DFT results

At the r2SCAN+U level, Ba3NiTa2O9 (P-3m1) shows an enthalpy of formation of -3.14 eV/atom.
According to r2SCAN, Gd2 Ir2 Mg1 (Immm, No. 71) has an enthalpy of formation of -0.74 eV/atom.
According to HSEsol, Ag7 Al8 Cu1 Mg16 Te32 (I-42m, No. 121) has an enthalpy of formation of -0.73 eV/atom.
According to r2SCAN, antiperovskite Ca3BiN has an enthalpy of formation of -1.22 eV/atom.